Calculations on La3NpO8 (C2/c) (element: Np) with harmonic phonons in HSE06 (as a correction to r2SCAN's) yield a per-axis RMS thermal displacement of Np atoms at 0 K from HSE06 of 0.0257 Å and a per-axis RMS thermal displacement of Np atoms at 298 K from HSE06 of 0.065 Å.